HSE06 gives the In–Li complex (In<sub>Hf</sub>–Li<sub>i</sub>) in m-HfO<sub>2</sub> (charge -1, spin 1/2, about C1 symmetry, nucleus: Hf with 7 O at 2.04 to 2.24 Å, 3.31 Å from the atom with the most spin) (remark: hardly checked against measurements for such a metal; this charge is never the stable one; the orbital term is left out, and may be large; the isotropic part lacks core polarization) an isotropic ¹⁷⁷Hf hyperfine coupling a of 14.0 MHz and an axial ¹⁷⁷Hf hyperfine coupling b (A∥ = a + 2b) of -0.84 MHz.